DFT results

According to HISS, the neutral point defect Hf(i) in Hf6PdAs2 (space group #157) (27-site supercell) has an electronic density of states near the Fermi level (within about 0.4 eV) of 0.473 states/eV per atom.
At the MACE-MPA-0 (machine-learned potential) level, Bi2SO6 (space group C2/c) (remark: without LO-TO splitting) shows a highest phonon wavenumber at q = 0 (without LO–TO splitting) of 1047 cm^-1.